DFT results

When Ru(0001) bonded to CaMoO4(001) (scheelite structure) is calculated with r²SCAN+rVV10 (remark: this method failed a lab check: a work of adhesion's change between two substrates), the ideal work of separation is 1.13 J/m2, the work of adhesion W_ad (at most 2γ_metal) is 1.13 J/m2 and the contact angle is 131 °.